Calculated properties

## β-Ga₂O₃ [C2/m], vacant Ga site neighboring In replacing Ga (Va_{Ga}–In_{Ga}), charge -1, spin 1, on the Ga site with 4 O at a mean 1.84 Å and the Ga site with 6 O at a mean 2.00 Å, about Cs symmetry, nucleus: In with 6 O at 2.08 to 2.23 Å, part of the defect, 3.51 Å from the atom with the most spin
hybrid DFT (HSE06) results
remark: the isotropic part lacks core polarization
A(¹¹⁵In) principal value (smallest in magnitude): 0.12 MHz
A(¹¹⁵In) principal value (second largest in magnitude): -0.33 MHz
¹¹⁵In HFC tensor principal value of greatest magnitude: -0.42 MHz

## ZB InP, In on the P site (In_{P}), charge +1, spin 3/2, about Td symmetry, nucleus: In with 4 P at 2.55 to 2.57 Å, 6.49 Å from the atom with the most spin, mean of 12 alike
hybrid DFT (HSE06) results
remark: the isotropic part lacks core polarization
A(¹¹⁵In) principal value (smallest in magnitude): 14.8 MHz
A(¹¹⁵In) principal value (second largest in magnitude): 15.2 MHz
¹¹⁵In HFC tensor principal value of greatest magnitude: 22.2 MHz

## diamond cubic Si [Fd3̄m], Pt at a substitutional site neighboring In at a substitutional site (Pt_{Si}–In_{Si}), charge 0, spin 1/2, about Cs symmetry, nucleus: In with 3 Si at 2.54 to 2.55 Å and 1 Pt at 2.63 Å, part of the defect, 3.95 Å from the atom with the most spin
hybrid DFT (HSE06) results
remark: the isotropic part lacks core polarization
A(¹¹⁵In) principal value (smallest in magnitude): -66.6 MHz
A(¹¹⁵In) principal value (second largest in magnitude): -83.5 MHz
¹¹⁵In HFC tensor principal value of greatest magnitude: -89.7 MHz

## c-In₂O₃, N replacing O neighboring Al replacing In (N_{O}–Al_{In}), charge +2, spin 1/2, on the In site with 6 O at a mean 2.19 Å, about C1 symmetry, nucleus: In with 5 O at 2.10 to 2.17 Å, 3.04 Å from the atom with the most spin
hybrid DFT (HSE06) results
remark: the isotropic part lacks core polarization
A(¹¹⁵In) principal value (smallest in magnitude): -12.7 MHz
A(¹¹⁵In) principal value (second largest in magnitude): -24.4 MHz
¹¹⁵In HFC tensor principal value of greatest magnitude: -25.5 MHz

## HfO2 [Pca21], In on Hf's site, charge 0, spin 1/2, about C1 symmetry, nucleus: In with 7 O at 2.07 to 2.47 Å, part of the defect, 2.47 Å from the atom with the most spin
hybrid DFT (HSE06) results
remark: a lower, rearranged state exists; the electron may be partly the host's own; the isotropic part lacks core polarization
A(¹¹⁵In) principal value (smallest in magnitude): -96.0 MHz
A(¹¹⁵In) principal value (second largest in magnitude): -103 MHz
¹¹⁵In HFC tensor principal value of greatest magnitude: -104 MHz

## C [Fd3̄m], In at a substitutional site (In_{C}), charge 0, spin 1/2, about C3v symmetry, nucleus: In with 12 C at 1.89 to 2.61 Å, part of the defect, 1.95 Å from the atom with the most spin
hybrid DFT (HSE06) results
remark: the isotropic part lacks core polarization
A(¹¹⁵In) principal value (smallest in magnitude): -61.8 MHz
A(¹¹⁵In) principal value (second largest in magnitude): -515 MHz
¹¹⁵In HFC tensor principal value of greatest magnitude: -515 MHz